Computed values

- Al$_{4}$PtRh$_{3}$ (No. 47): HSE average volume per atom 13.4 Å³ per atom
- GaZnNi (No. 74): r²SCAN average volume per atom 14.8 Å³ per atom
- GeFBr (No. 31): r²SCAN+rVV10 average volume per atom 21.5 Å³ per atom
- AlCoMnTa (No. 216), at 3 GPa: GGA-PBEsol average volume per atom 12.5 Å³ per atom